Within ωB97M-V/SMD//B3LYP-D4, the third transition state in the aqueous cleavage of the Ga-As bond of Ga(OH)2(H2O)-AsH2 (a cluster model of GaAs) by HBr (3 further explicit waters, etchant at 1 mol/L, its parts already together, a path on which the metal first binds the new group; at this point: Ga-As breaks) is found to have a Wiberg bond index (WBI) for the Ga-As bond to the departing group of 0.31, an IAO net charge q(Ga) of the central atom of 1.05 e and a q_IAO(leaving As) of 0.23 e.

Within r2SCAN, an O atom (bonded to 2 In and 1 Ga; 3.57 Å from the defect) at an O vacancy (charge 0; the missing O was bonded to 2 In and 1 Ga; nearest metals Ga at 1.7 Å, In at 1.9 Å, In at 2.7 Å, In at 3.5 Å and In at 3.6 Å) in InGaZnO4 in the amorphous phase (remark: not checked against measurements; a learned potential made the glass; with the core hole its sign may differ) is found to have an initial-state ΔBE(O 1s) vs. the O mean in the defect-free film of 0.03 eV and a ΔEB(O 1s, initial state) with respect to the same site in the defect-free cell of 0.04 eV.

A magnesium interstitial in 2H-molybdenum ditelluride in P6_3/mmc was studied in DD-RSH-CAM (remark: a further charge may be stable; a lower state may be missing; this method missed its lab check), where its maximum stable charge state equals 2 e and its lowest value of q among the stable charge states equals 0.00 e.

ferroelectric t-PbTiO3(001) (P4mm) between (001)-oriented platinum plates with no voltage across them (17 cation planes thick, ending in PbO, fcc Pt strained to fit the film, abrupt single-domain model, with La in place of all the outermost cations at its top interface) was studied in TASK on r2SCAN+rVV10 geometries (remark: not checked against measurements; carriers spilled into the film in r2SCAN+rVV10, so barriers and fields reflect a pinned band edge, not the interface; a band edge is near the Fermi level in r2SCAN+rVV10, so carriers may spill into the film), where its change in mean electron barrier of both interfaces on polarization reversal (Pup − P_down) equals -1.19 eV.

Within ωB97M-V//ωB97X-D3(BJ), the gas-phase Cl-loss channel [NiCl2(PH3)]⁺ → [NiCl(PH3)]⁺ + Cl (remark: not checked against measurements) is found to have an E_diss at 0 K of 1.93 eV.

Within r2SCAN+rVV10, Nd-doped wurtzite AlN with Nd on 16.7% of cation sites (zero pressure, single Al40Nd8N48 SQS realization, uniform (no nucleation or domain walls) switching through the layered hexagonal structure) (remark: this method missed its lab check; real films switch at far lower fields) is found to have a forward-switching intrinsic Ec, from the steepest gradient of the energy–polarization path of 36.9 MV/cm and an intrinsic coercive field from the maximum slope of the switching path, backward of 33.2 MV/cm.

Within r2SCAN, a Zn atom (bonded to 4 O; 3.82 Å from the defect) at interstitial H (charge -1; as a hydroxyl; nearest metals Zn at 2.5 Å, Zn at 2.6 Å, Zn at 2.7 Å, Zn at 3.0 Å and Zn at 3.0 Å) in amorphous Ga-Zn oxide (Ga:Zn = 1:5) (remark: not checked against measurements; a learned potential made the glass; it may ionize in a larger cell; metals trap two of the electrons, and in HSE06 such forms are almost never as stable as charge +1; without the cell's charged background, about 0.2 eV higher per unit of positive charge; with the core hole its sign may differ) is found to have an initial-state ΔBE(Zn 1s) vs. the Zn mean in the defect-free film of -0.07 eV and a ΔEB(Zn 1s, initial state) with respect to the same site in the defect-free cell of 0.08 eV.

Within HSE06, Ga on Si's site in 4H-SiC in P63mc (in its lowest form at each charge) (remark: not checked against measurements) is found to have a defect relaxation volume in charge state -1 at EF = E_VBM of 4.6 Å³, an Ω_rel for q = -1 with EF at the conduction-band minimum of 4.2 Å³, a rate of change of the formation energy with equibiaxial tensile strain in (001), charge -1, Fermi level at the top of the valence band of -88 meV/% and a formation energy change per unit tensile strain under [100] uniaxial stress, q = -1, EF at the valence band maximum of -35 meV/%.